Calculated properties

According to DFT-r2SCAN, interstitial N in a stack of amorphous HfO2 between TaN(001) electrodes with 4.8 more O per nm² (1.6 Å from the electrode's outer plane at interface 1, 8.0×10¹³ per cm²) (remark: one site in one model; another form of the defect shifts it differently; only its sign was checked against measurements) has a shift of the electron barrier (positive if the effective work function rises) of 0.07 eV.
At the DFT-PBEsol level, interstitial H in a heterostructure of amorphous HfO2 between TiN(001) electrodes (3.2 angstrom beneath interface no. 1 within the electrode, 8.6×10¹³ per square centimetre) (remark: one site in one model; only its sign was checked against measurements) shows a shift of the electron barrier (positive if the effective work function rises) of 0.00 eV.
According to DFT-HSE06, Al on W's site in a stack of orthorhombic Hf0.5Zr0.5O2 between W(001) electrodes (at interface 1, in the electrode monolayer next to the oxide, with 2 Hf–defect and 8 W–defect bonds, 7.5×10¹³ cm⁻²) (remark: one site in one model; another form of the defect shifts it differently; only its sign was checked against measurements) has a shift of the electron barrier (positive if the effective work function rises) of -0.11 eV.
At the DFT-PBEsol level, an N vacancy in a stack of amorphous ZrO2 between TiN(001) electrodes with 5.2 more O per nm² (4.3 Å inside the electrode from interface 1, at a site bonded to 6 Ti, 8.6×10¹³ per cm²) (remark: one site in one model; only its sign was checked against measurements) shows a shift of the electron barrier (positive if the effective work function rises) of 0.03 eV.
According to DFT-PBEsol, Al on Hf's site in a stack of amorphous HfO2 and amorphous SiO2 between TiN(001) electrodes with 1.7 more O per nm² (2.4 Å from the electrode's outer plane at interface 1 (with the amorphous HfO2), at a site bonded to 1 N + 6 O, 8.6×10¹³ per cm²) (remark: one site in one model; only its sign was checked against measurements) has a shift of the electron barrier (positive if the effective work function rises) of 0.18 eV.
At the LAK level, oxygen interstitial in an amorphous Al2O3 capacitor stack with TaN(001) electrodes and 4.8 additional O atoms per nm² (3.3 angstrom beneath interface no. 1 within the electrode, 8.0×10¹³ per square centimetre) (remark: one site in one model; only its sign was checked against measurements) shows a shift of the electron barrier (positive if the effective work function rises) of -0.01 eV.
At the DFT-PBEsol level, C_O in orthorhombic Hf0.5Zr0.5O2 between TiN(111) electrodes with 5.6 extra O per nm² (distance to the outermost electrode plane 1.4 Å, interface 1, neighbours: 2 Hf, 3 Ti, sheet density 6.3×10¹³ cm⁻²) (remark: one site in one model; the oxide holds a little charge at the Fermi level; only its sign was checked against measurements) shows a shift of the electron barrier (positive if the effective work function rises) of 0.11 eV.
According to LAK, a Ti vacancy in a stack of amorphous HfO2 between Ti3AlC(001) electrodes (in the outermost electrode layer at interface 1, site coordinated by 4 Al, 1 C and 1 O, areal density 7.2×10¹³ cm⁻²) (remark: one site in one model; includes a wider rearrangement of the stack; only its sign was checked against measurements) has a shift of the electron barrier (positive if the effective work function rises) of 0.15 eV.
At the DFT-HSE06 level, an O vacancy in a sandwich of monoclinic HfO2(010) between Pt(111) electrodes (distance to the outermost electrode plane 2.1 Å, interface 1, neighbours: 2 Hf, 1 Pt, sheet density 9.4×10¹³ cm⁻²) (remark: one site in one model; run without spin; only its sign was checked against measurements) shows a shift of the electron barrier (positive if the effective work function rises) of -0.25 eV.
At the DFT-PBEsol level, interstitial O in an amorphous SiO2 stack with W(110) electrodes on both sides and 1.8 extra O per nm² (3.6 angstrom beneath interface no. 1 within the electrode, 8.8×10¹³ per square centimetre) (remark: one site in one model; only its sign was checked against measurements) shows a shift of the electron barrier (positive if the effective work function rises) of 0.04 eV.
According to DFT-HSE06, interstitial O in a stack of amorphous Ta2O5 between TiN(001) electrodes (1.9 Å from the electrode's outer plane at interface 1, 8.6×10¹³ per cm²) (remark: one site in one model; the defect moves or rebonds away from this site; another form of the defect shifts it differently; only its sign was checked against measurements) has a shift of the electron barrier (positive if the effective work function rises) of 0.12 eV.
At the DFT-PBEsol level, Si on Mo's site in a stack of amorphous SiO2 between Mo(110) electrodes with 1.8 more O per nm² (in the electrode's outer plane at interface 1, at a site bonded to 6 Mo + 2 O, 8.9×10¹³ per cm²) (remark: one site in one model; includes another atom's leaving its site; includes a wider rearrangement of the stack; only its sign was checked against measurements) shows a shift of the electron barrier (positive if the effective work function rises) of -0.03 eV.
At the DFT-HSE06 level, the C_O substitutional defect in an Mo(110)/amorphous Al2O3/Mo(110) metal-insulator-metal stack (at interface 1, in the electrode monolayer next to the oxide, with 1 Al–defect and 3 Mo–defect bonds, 8.9×10¹³ cm⁻²) (remark: one site in one model; the defect moves or rebonds away from this site; another form of the defect shifts it differently; only its sign was checked against measurements) shows a shift of the electron barrier (positive if the effective work function rises) of 0.04 eV.